Calculated properties

clean Cu(111), isopropoxodimethylaluminium adsorbed on a full inhibitor layer of acetic acid (bound by AcOH → C2H3O2* + ½ H2; 6.7 per nm²), less one molecule per cell,, 1.48 nm² slab cell, gas phase at 10 Pa
functional: transition-state theory on r2SCAN+rVV10
remark: not checked against measurements; with estimated vibrations
log10 of the equilibrium fractional coverage of the molecular (non-dissociated) precursor state at 250 °C, ignoring its reactions: -1.4